Simulation summary

crystal & space group & case & functional & remark & result \\
\hline
gas-phase reaction Ga(nBu)Cl2 → GaCl2 + nBu & - & - & a collision-limit estimate on PBE0-D3(BJ) & not checked against measurements & upper-limit estimate of log10(k$_{∞}$ / s⁻¹) at T = 200 °C -12.1; upper-limit estimate of log10(k$_{∞}$ / s⁻¹) at T = 300 °C -6.5; upper-limit estimate of log10(k$_{∞}$ / s⁻¹) at T = 400 °C -2.5 \\
the aqueous cleavage of the Si-N bond of Si(NHSiH3)2(NH2)-NH2 (a cluster model of silicon nitride) by H3PO4 & - & 3 further explicit waters, etchant at 1 mol/L, associative path & ωB97M-V/SMD//B3LYP-D4 & this method missed its lab check & ΔG of the reactant complex vs. separated reactants (25 °C) -1.1 kJ mol⁻¹; free energy of TS1 (Si–O formation with H transfer) relative to the isolated reactants at 25 °C 17.2 kJ mol⁻¹; ΔG of the adduct intermediate with respect to the separate reactants at 25 °C -46.4 kJ mol⁻¹; Gibbs free energy of TS2 (Si–N bond cleavage) relative to the separated reactants at 25 °C -33.9 kJ mol⁻¹; ΔG$_{PC}$ relative to isolated reactants (T = 25 °C) -110.5 kJ mol⁻¹ \\
O-doped wurtzite Al$_{0.75}$Sc$_{0.25}$N with O on 6.25% of anion sites and charge-compensating vacancies on 2.08% of cation sites & - & (0001) film at +3% biaxial strain, one quasi-random Al35Sc12N45O3 cell & r²SCAN+rVV10 & not checked against measurements & static dielectric constant perpendicular to c at fixed strain 9.36; ε$_{33}$^S (static) 13.13 \\
gaseous SiCl3(NEt2) & - & name: trichloro(diethylamino)silane & ωB97M-V//ωB97X-D3(BJ) & - & Cl 3p AO contribution to the excess-electron MO (optimized anion) 35 %; Si 3s AO contribution to the excess-electron MO (optimized anion) 27 %; Si 3p AO contribution to the excess-electron MO (optimized anion) 26 %; proportion of the added electron's orbital lying outside the occupied shells of the free atoms at the optimized anion geometry 4 %; RMS radius of the excess-electron orbital in the relaxed anion 2.1 angstrom \\
gas-phase dissociative ionization e⁻ + Al(CH2tBu)Cl2 → AlCl2 + CH2tBu⁺ (rearranged) + 2 e⁻ & - & - & ωB97M-V//ωB97X-D3(BJ) & not checked against measurements & 0 K thermochemical limit for the reaction 9.91 eV \\
pristine surface of amorphous InGaZnO$_{4}$ & - & surface Ga atom (bonded to 3 O, and to N of the adsorbate; 1.8 Å below the adsorbate-free surface's top heavy atom) beside intact adsorbed SiMe3(NHSiMe3), coverage 0.86 per nm² & r²SCAN ΔSCF on r²SCAN+rVV10 geometries & its lab check passed, but had no case like this; one small patch, and a learned potential made the glass; its calibration, in a metal, may not carry over; a bond of the surface opens & Ga 2p3/2 core-level binding energy (CLBE, from the surface's pre-adsorption vacuum level, aligned to one measured peak) 1123.09 eV \\
gas-phase abstraction from InCl$_{3}$ by SiH$_{3}$ to form InCl$_{2}$ and SiH$_{3}$Cl & - & - & ωB97X-D3(BJ) & - & Hirshfeld atomic charge of indium in product 1 0.52 e; Si–Cl internuclear separation for the new bond in the second-listed product 2.05 angstrom; Mayer bond order (MBO) of the newly formed Si–Cl bond in the second product 1.13; Hirshfeld charge of the silicon atom in the second product 0.34 e \\
Hf(OiPr)4 adsorbed on 4H-SiC(0001), with one OH on each top Si atom & - & coverage 0.56 per nm², intact & r²SCAN+rVV10 & an idealized termination & surface deformation energy 1.18 eV; adsorbate contribution to the deformation energy 1.58 eV; interaction energy between the distorted adsorbate and distorted surface -4.11 eV; nonlocal dispersion contribution to the adsorption energy -1.06 eV \\
C$_{2}$H$_{6}$ on unpassivated, bare W(110) & - & coverage 0.88 per nm², intact & r²SCAN+rVV10 & this method missed its lab check & energy of adsorption, negative when adsorption is favorable -0.32 eV \\
pristine Mo(110) & - & MoO2Cl2 adsorbed on a full inhibitor layer of diethyl sulfide (bound by Et2S → C2H5S* + C2H5*; 2.6 per nm²), 1.54 nm² cell, gas at 10 Pa & transition-state theory on optB88-vdW//r²SCAN+rVV10 & not checked against measurements; the inhibitors move aside, over an unknown barrier; with estimated vibrations & log10 of the equilibrium fractional coverage of the molecular (non-dissociated) precursor state at 400 °C, ignoring its reactions 0.0 \\
aqueous [TiF2(OH)3(H2O)]⁻ & - & distorted octahedral, singlet & B3LYP-D4/C-PCM with no outer waters & - & largest harmonic wavenumber 3839 cm⁻¹ \\
aqueous cleavage of the Si-N bond of Si(SiH3)(NH2)2-NHSiH3 (a cluster model of silicon-rich nitride) by acid hydrolysis with H3O⁺ & - & 3 further explicit waters, etchant at 1 mol/L, associative path & r²SCAN-D4/SMD//B3LYP-D4 & this method missed its lab check; in ωB97M-V/SMD it lies below a neighboring minimum, so is no barrier from that side & G$_{rel}$ of the 2nd TS (H transfer, 25 °C, reference: reactants at infinite separation) -19.5 kJ mol⁻¹; Gibbs free energy change at 25 °C from the isolated reactants to the third transition state (transfer of hydrogen) -10.6 kJ mol⁻¹ \\
MgO & Fm$\bar{3}$m & Sn on the Mg site, in its lowest form at each charge & HSE & not checked against measurements & relaxation volume ΔV$_{rel}$ of the +2 charge state, Fermi energy at the valence band edge 8.3 Å3; relaxation volume for q = +2, E$_{F}$ at the CBM 29.0 Å3; linear strain dependence of the formation energy under in-plane biaxial tension on (001), defect charge +2, Fermi level pinned at the valence band edge -118 meV/%; linear coefficient of E$_{f}$(ε) for uniaxial stress in the [110] direction, ε > 0 in tension, charge state +2, ε$_{F}$ at the VBM -56 meV/% \\
V_O point defect at the 180° DW on (010) in o-Hf$_{0.5}$Zr$_{0.5}$O$_{2}$ (Pca2_1) & - & with the tetragonal pattern reversed and the polar layers in register, which is locally Pbca, cations ordered in planes that alternate along c, charge 0, defect at (0.25, 0.25, 0.25) of the non-polar parent's cell, 4-fold O site, one defect per 53 Å² of wall, wall moving with oxygen crossing the cation plane & PBEsol on r²SCAN+rVV10 geometries & not checked against measurements & ΔE‡ of the domain-wall step through the defect, easier direction 0.766 eV; ΔE‡ of the domain-wall step through the defect, harder direction 0.770 eV; overall activation energy for the domain wall to cross the defect, easier direction 0.766 eV; overall migration barrier of the domain wall past the defect in the harder direction 0.770 eV; pristine-wall migration barrier for the same area of wall 0.729 eV \\
cubic BN & - & H on the N site, charge +2, no free-carrier scattering, 1e20 defects/cm³ & HSE06 (partly with r²SCAN force constants) + T-matrix and Boltzmann transport & the same calculation in r2SCAN missed its lab check on dopants that give free carriers; the defect's scattering is probably a little low; from a small supercell, whose images affect the defect strongly; rough, as a distortion around the defect is nearly unstable & k$_{L}$ (T = 300 K, boundary scattering length 20 nm) 54.1 W/mK; k$_{L}$ (T = 300 K, boundary scattering length 100 nm) 123 W/mK; k$_{L}$ (T = 300 K, boundary scattering length 1000 nm) 217 W/mK \\
the reaction Zr(Cp)* → Zr* + (Cp)* on Si-terminated ZrSi2(021) (axes c < a < b) & - & - & rev-vdW-DF2 & this method missed its lab check; the saddle has no imaginary mode on a rigid slab; the surface itself rearranges; DFT didn't follow the whole path & energy barrier for the surface reaction from the adsorbed initial state 2.99 eV \\
amorphous In2O3 & - & In atom (bonded to 6 O; 3.60 Å from the defect) at interstitial H (charge -1; as H on metal; nearest metals In at 1.8 Å, In at 1.9 Å, In at 3.2 Å, In at 3.3 Å and In at 3.4 Å) & r²SCAN & such values missed their lab check, which had only other elements; a learned potential made the glass; usually not the lowest form at this charge; includes a lasting rearrangement of the glass & ¹¹⁵In C_Q -250 MHz; EFG tensor asymmetry 0.57 \\
(2×1) Si(100) with H on every dimer atom, one each & - & etch step (*Si)2(*SiH)SiF + H2O2(g) → (*Si)2SiF(OH) + *SiH(OH) (H2O2 breaking the Si-Si dimer bond), 1.18 nm² cell & HSE06-D3(BJ)//r²SCAN+rVV10 & not checked against measurements & ΔE$_{ads}$ before reaction (negative if bound) -0.27 eV; E$_{rxn}$ at the lowest-energy site found, separated reactants → product -5.42 eV \\
phenol adsorbed on Ru(0001), with a quarter layer of O in hcp hollows (2×2) & - & coverage 0.99 per nm², intact & vdW-DF2 & not checked against measurements & energy of adsorption, negative when adsorption is favorable -0.69 eV \\
butanal adsorbed on amorphous SiO2 with 4.1 Si-CH3 per nm² & - & coverage 0.69 per nm², intact & r²SCAN+rVV10 & not checked against measurements; one small patch, and a learned potential made the glass; at best metastable, as a reacted form is lower in r2SCAN+rVV10 & energy of adsorption, negative when adsorption is favorable -0.55 eV \\
F–Ru pair (neutral atoms, isolated) & - & lowest electronic state found, relative to the separate atoms & scalar-relativistic LDA & not checked against measurements & interaction potential at an internuclear distance of 0.2 Å 7496.4 eV; interaction potential at an internuclear distance of 0.25 Å 4655.1 eV; interaction potential at an internuclear distance of 0.3 Å 3026.0 eV; interaction potential at an internuclear distance of 0.35 Å 2058.4 eV; interaction potential at an internuclear distance of 0.4 Å 1458.6 eV; interaction potential at an internuclear distance of 0.45 Å 1064.6 eV \\
the reaction CH3CCH3* → CH3CCH2* + H* on Al-terminated Al3Ti(110) & - & - & harmonic transition-state theory on optB88-vdW//rev-vdW-DF2 & the same calculation in rev-vdW-DF2 missed its lab check on barriers & log10 of the rate constant of the forward reaction in s⁻¹ at 200 °C 0.7; log10 of the rate constant of the forward reaction in s⁻¹ at 300 °C 2.8; log10 of the rate constant of the forward reaction in s⁻¹ at 400 °C 4.4; log₁₀(k_−1/s⁻¹), reverse step, per site with θ = 1 for each reacting adsorbate, T = 300 °C 4.9 \\
gaseous MoF5 & - & name: molybdenum pentafluoride & PBE0-D3(BJ)//ωB97X-D3(BJ) & not checked against measurements & vertical ionization potential 10.45 eV; adiabatic ionization energy 10.07 eV; vertical EA 2.55 eV; EA_ad 3.17 eV; vertical detachment energy of the anion 3.78 eV \\
the reaction NiCp(NO)(g) + 4 SiH2I2(g) → NiSi2(s) + CpH(g) + 2 SiI4(g) + 7/2 H2(g) + NO(g) & - & - & rev-vdW-DF2 & this method missed its lab check, putting depositions too far uphill & ΔE$_{el}$ for the reaction -0.40 eV; Gibbs reaction energy at 200 °C, all gases at 1 bar each -1.56 eV; Gibbs reaction energy at 300 °C, all gases at 1 bar each -1.78 eV; Gibbs reaction energy at 400 °C, all gases at 1 bar each -2.00 eV \\
monoclinic HfO2 & P21/c & Sr on Hf's site, net spin 2 μB at charge +2 and 1 μB at charge +1, in a metastable form at charge +1 & HSE & - & offset ΔQ of the potential energy curve minima for charge states +2 and +1 3.04 amu^½ Å; max. atomic displacement, +2/+1 0.34 angstrom \\
gaseous SnH3Me & - & name: trihydrido(methyl)tin & ωB97X-D3(BJ) & - & distance from the tin centre to a ligand hydrogen atom 1.705 angstrom; distance between the tin and carbon atoms 2.132 angstrom; angle C-Sn-H 110 °; angle between two Sn–H bonds 109 ° \\
amorphous indium gallium oxide (In:Ga = 3:1 in atomic ratio) with interstitial oxygen & - & at a site where it rests at charge 0 as a peroxide ion, with O bonded to Ga at 2.04 Å, In at 2.14 Å, and O bonded to In at 2.16 Å, In at 2.32 Å, In at 2.40 Å & HSE & a learned potential made the glass; not checked against measurements, and a related check on crystals missed; a single hole may be bound too weakly; one site in one model & correlation energy U -1.06 eV \\
bare AlN(10-10) & - & band of the antisymmetric Al-N stretch of N bonded to three Al and Si (mixed with the skeletal bend at Al bonded to four N; one mode per cell) at the reacting site after the step SiMe3(NMe2) → SiMe3* + NMe2*, 0.9 nm² cell & rev-vdW-DF2 & the product may have lower forms & mean bond length ⟨r⟩ of the stretching bonds 1.935 angstrom \\
the gas-phase dissociation SiMe(NHMe) → Si(NHMe) + CH3 & - & - & CCSD(T)//ωB97X-D3(BJ) & not checked against measurements & bond strength (BDE, 0 K) 3.10 eV \\
*H$_{2}$O + *O → 2 *OH over NiSi(111) (Ni/Si-terminated) & - & - & rev-vdW-DF2 & not checked against measurements & ΔE$_{rxn}$ (species adsorbed separately) -0.89 eV \\
gas-phase reaction SiCl2F2 → SiClF2 + Cl & - & - & ωB97M-V//PBE0-D3(BJ) & - & ΔH$_{rxn}$ at 298 K 486.7 kJ mol⁻¹ \\
5-layer stack of WSe2 in AbA BcB CaC AcA BaB stacking & - & sites lettered from the bottom, anions in capitals & rev-vdW-DF2 & not checked against measurements & ΔV (electrostatic potential averaged over atomic sites, layer 2 − layer 1, counted from the bottom) -42.6 mV; ΔV (electrostatic potential averaged over atomic sites, layer 3 − layer 2, counted from the bottom) -52.4 mV; ΔV (electrostatic potential averaged over atomic sites, layer 4 − layer 3, counted from the bottom) -0.1 mV; ΔV (electrostatic potential averaged over atomic sites, layer 5 − layer 4, counted from the bottom) 41.8 mV \\